Calculated properties

orthorhombic ZnLiKO2 (Pnma), temperature: 300
functional: r²SCAN
maximum directional lattice thermal conductivity at 300 K from the Boltzmann transport equation with r2SCAN: 4.06 W m-1 K-1
Tr(κL)/3 of the isotopically pure material at 300 K (BTE, r2SCAN functional): 2.52 W m-1 K-1
proportion of heat-carrying phonon scattering due to four-phonon interactions in an r2SCAN BTE calculation at 300 K: 12 %
cutoff MFP giving half of the total lattice thermal conductivity at 300 K by the BTE with the r2SCAN meta-GGA: 6.1 nm

orthorhombic Na2KRbO2 (Pmma)
functional: r²SCAN
ΔHf: -1.23 eV per atom

trigonal TlSe (P-3m1)
functional: r²SCAN
magnetic moment per atom: 0.00 μB per atom

hexagonal ZnAuSr (P-6m2), wavelength: 633, thickness: 10
functional: PBEsol, from the optical spectrum
plasma frequency of the Drude term: 5.47 eV

hexagonal CuNaS (P-6m2)
functional: r²SCAN+rVV10
D_calc: 3.72 g/cc
ΔE vs. competing phases: 32 meV/atom
crystal binding energy relative to isolated atoms: 3.55 eV per atom

TiNbSbO6 (P21/c)
functional: r²SCAN
ΔHf: -2.57 eV per atom

rhombohedral Ni2LaGe (R-3m)
functional: r²SCAN
D_calc: 7.58 g/cc
crystal binding energy relative to isolated atoms: 4.84 eV per atom
density of states at the Fermi energy: 0.605 per eV per atom

trigonal La2GeF2 (P-3m1)
functional: HSE06, on the structure from r²SCAN
ε∞ (HSE06): 9.04

hexagonal KSbTe2 (P63/mmc)
functional: r²SCAN+rVV10
magnetic moment per atom: 0.00 μB per atom

La2PtH4 (I4/mmm)
functional: r²SCAN
volume per atom: 14.1 Å3/atom

alpha-Na2B4O7 (P-1)
functional: HSE
theoretical energy band gap: 6.49 eV

SbBO3 (P21/c)
functional: GGA-PBEsol
ΔHf: -1.84 eV per atom

CsNa2Au3Bi2 (R-3m)
functional: HSE
theoretical minimum vertical gap between the valence and conduction bands: 0.31 eV

Al2CuO4 spinel
functional: r²SCAN
D_calc: 4.57 g/cc
ΔE vs. competing phases: 74 meV/atom
crystal binding energy relative to isolated atoms: 5.72 eV per atom
density of states at the Fermi energy: 0.07 per eV per atom
observed: density = 4.625 g/cm³ (spinel, X-ray density)

Ba3SbF4 (Pbam)
functional: r²SCAN+rVV10
D_calc: 5.17 g/cc
ΔE vs. competing phases: 12 meV/atom
crystal binding energy relative to isolated atoms: 5.09 eV per atom

orthorhombic Ga2NiCa (Cmcm)
functional: phonons alone in r²SCAN, at 300 K
electron mean free path λ at 300 K (r2SCAN): 7.5 nm

hexagonal LiKO (P63/mmc)
functional: HSE
volume per atom: 13.7 Å3/atom

TlCuZrS3 (Cmcm)
functional: DD-r²SCANH with spin-orbit coupling
minimum direct energy gap less the fundamental gap with the dielectric-dependent hybrid DD-r²SCANH: 0.02 eV

rhombohedral NbTaK2O6 (R3m)
functional: HSE
theoretical energy band gap: 3.74 eV
observed: KTa0.5Nb0.5O3 (alloy): band gap = 3.6 eV

hexagonal NbTiB4 (P6/mmm)
functional: GGA-PBEsol
electron-phonon resistivity at 300 K: 5.3 micro-ohm cm

rhombohedral Fe8Zr3Sc (R3m)
functional: r²SCAN
volume per atom: 14.8 Å3/atom

orthorhombic Al5Li (Cmmm)
functional: r²SCAN
electron-phonon resistivity at 300 K: 5.5 micro-ohm cm

cubic RhAgCs2F6 (Fm-3m)
functional: r²SCAN+rVV10
ΔHf: -2.32 eV per atom

rhombohedral Na3HO (R3c)
functional: r²SCAN
smallest direct gap of the r2SCAN band structure underlying the model: 3.17 eV

tetragonal RbBr3 (I4/mcm)
functional: r²SCAN
optical dielectric constant: 4.15
lowest zone-centre optical mode frequency: 25 cm-1
highest phonon frequency at Γ with the non-analytical term correction: 224 cm-1

Li2NiF6 (P312), temperature: 300
functional: Boltzmann equation in PET-MAD (on a structure that the potential relaxed and DFT didn't)
mean lattice thermal conductivity κL at 300 K (BTE, machine learning potential): 2.60 W m-1 K-1
phonon thermal conductivity in the direction of highest conductivity at 300 K from Boltzmann transport calculations with an ML potential: 2.90 W m-1 K-1
smallest eigenvalue of κ_lat (ML potential, phonon BTE, T = 300 K): 1.90 W m-1 K-1
ratio of largest to smallest principal lattice thermal conductivity at 300 K from the phonon Boltzmann equation with a machine-learnt potential: 1.48
average isotopically pure lattice thermal conductivity at 300 K (BTE, machine-learning potential): 2.60 W m-1 K-1
mode-averaged relative phonon linewidth ⟨Γ/ω⟩ (MLFF + BTE, 300 K): 6.2 %

monoclinic Sn2O3 (P21/c)
functional: r²SCAN with independent particles and HSE06's gap, where absorption reaches 1 per μm
remark: by direct transitions alone, 0.23 eV above the indirect gap
photon energy at which the absorption coefficient reaches 1 μm⁻¹: 2.82 eV

rhombohedral Cu3Na3P2 (R-3m)
functional: r²SCAN+rVV10
volume per atom: 18.0 Å3/atom

TaNb2O3 (P-62m)
functional: r²SCAN
magnetic moment per atom: 0.00 μB per atom

cubic GaMn3C (Pm-3m)
functional: r²SCAN
RMS Fermi velocity vF,rms: 2.39 10⁵ m/s
squared plasma energy (ħω_p)² of the majority spin channel less that of the minority channel: 0.0 eV²

tetragonal Ta4NiTe4 (P4/mcc)
functional: r²SCAN+rVV10
D_calc: 8.22 g/cc
ΔE vs. competing phases: 19 meV/atom
crystal binding energy relative to isolated atoms: 5.73 eV per atom
density of states at the Fermi energy: 0.73 per eV per atom

rhombohedral GaBiO3 (R3c)
functional: r²SCAN
piezoelectric d coefficient for hydrostatic loading: 27.6 pC/N
lowest eigenvalue of the piezoelectric strain tensor d_3jk (field along polar axis 3): 5.5 pC/N
largest shear component of the piezoelectric tensor dij: 372.6 pC/N
maximum thickness-shear electromechanical coupling coefficient k²: 74.4 %